Computed values

Cu5 Ni1 Pt1 (P1) was studied in PET-OMat-S (machine-learned potential), where its volume equals 12.3 Å³ per atom.
Within PBEsol, the (11-20) surface of Au3Ag3In2 (P3m1) (5.9 Å film) (remark: doubtful) is found to have a density of states within about 0.2 eV of the Fermi level of 0.455 states/eV per atom.
Cl6 Cr1 La1 (Fm-3m) was studied in HSE06, where its volume equals 33.5 Å³ per atom.
Sb substituting for Ge (site 2 of 9) in Ge9Si5 (Cm) (1 in 27) was studied in PBEsol, where its theoretical widest gap near the Fermi level equals 0.351 eV and its theoretical gap between filled and empty levels equals 0.000 eV.
Within r2SCAN, Al5 As4 Bi1 (I-4) is found to have a hole mass (harmonic mean over directions) of 0.250 m_e.
A gold dopant on a platinum site (Au_Pt) in B1 Pt2 (P63/mmc) (sublattice concentration 1/16) was studied in r2SCAN, where its lattice constant a equals 2.951 Å, its lattice constant c equals 10.29 Å, its mean distance from the doped site to its 3 nearest neighbours equals 2.373 Å and its change in volume per atom equals 1.078 %.
Within GAM, a nickel dopant on a copper site (Ni_Cu) (site 2 of 2) in Bi1 Cu1 O2 (P-1) (sublattice concentration 1/6) (remark: doubtful) is found to have a theoretical widest gap near the Fermi level of 0.317 eV.
C4 Si1 Ti2 W1 (P3m1) was studied in HSE06, where its density of states within about 0.4 eV of the Fermi level equals 0.252 states/eV per atom.
Within PET-MAD-S 1.6 (machine-learned potential), a neutral zirconium vacancy (V_Zr) in Mo1 S8 Sn1 Zr2 (C2/m) (24-atom supercell, referenced to the pure elements) is found to have a defect formation energy of 7.15 eV.
Nb2CuZn3 (P63/mmc) was studied in HSE06, where its density of states within about 0.4 eV of the Fermi level equals 0.641 states/eV per atom.
A 2D sheet of Ga2 In1 Se2 Te1 (Cm) (1L nanosheet) was studied in HSE12s, where its theoretical band gap equals 2.06 eV.
Within r²SCAN+SOC, Si4 W3 (I4/mmm) is found to have a density of states within about 0.2 eV of the Fermi level of 0.169 states/eV per atom.
Within LDA, a neutral cadmium vacancy (V_Cd) (site 1 of 2) in Cd1 Pb1 Sn1 Te3 (P1) (36-atom supercell, referenced to the pure elements) (remark: doubtful: it includes the strain energy of another functional's geometry) is found to have a defect formation energy of 0.93 eV.
Within vdW-DF-C09, a neutral selenium vacancy (V_Se) (site 3 of 3) in Nb2 S1 Se3 (P-6m2) (36-atom supercell) is found to have a density of states within about 0.4 eV of the Fermi level of 0.732 states/eV per atom.
Within HSE06, Bi1 Hf1 Mg1(100) (P4/nmm) (8.7 Å thick film) is found to have a theoretical band gap of 0.00 eV.
A sheet of Sc2O2ClBr (Pmm2) (2 layers) was studied in HSE06+D3, where its cleavage energy equals 0.16 J/m².